{"formula": "monoclinic ordered Mg0.25Zn0.75O", "sg": "Cm", "xc": "r2SCAN meta-GGA", "length of lattice vector a [Å]": 11.80, "b [Å]": 3.255, "c [Å]": 5.614, "crystal density [g/cc]": 4.981, "average nearest-neighbour interatomic distance [Å]": 1.968, "angle β between the conventional lattice vectors a and c [°]": 118.4}
{"formula": "orthorhombic Mo-Pt-Co compound Mo3Pt3Co2", "sg": "Pmm2", "case": "under +4.5% shear between [001] and [100]", "xc": "PBEsol+DMFT", "max. long-lived d moment (PM state) [μB]": 0.764, "max. instantaneous d moment [μB]": 1.778, "ratio of the quasiparticle effective mass to the band mass": 1.731}
{"formula": "rhombohedral CdCN2", "sg": "R-3m", "case": "-1.6% biaxial strain parallel to (0001)", "xc": "vdW-DF3-opt1", "theoretical direct gap Eg,dir [eV]": 2.355}
{"formula": "orthorhombic Co-Ni compound Co2Ni3", "sg": "Immm", "case": "in the unit cell of Rh2Ni3", "xc": "r2SCAN meta-GGA", "remark": "doubtful", "magnetization M [μ_B/atom]": 1.22}